CuAs3O8 (C2/m, #12)
functional: HSE06
remark: doubtful: it relaxed to a cell whose proportions differ from the given one's by over 8%
formation energy from the elements: -1.0 eV per atom

SrZnSeO5 (C2/c, #15)
functional: r²SCAN+D3(BJ)-ATM
low-frequency dielectric constant: 16